Crystal  Theory  Remark  Activation barrier from the adsorbed reactant [eV]
HCO(a) → CO(a) + H(a) on the Mo(111) facet  rev-vdW-DF2  this method missed its lab check  0.10
the reaction CH3C(C)C(C)CHCHCC* → CH2C(C)C(C)CHCHCC* + H* on Ru(0001)  RPBE//rev-vdW-DF2  -  1.01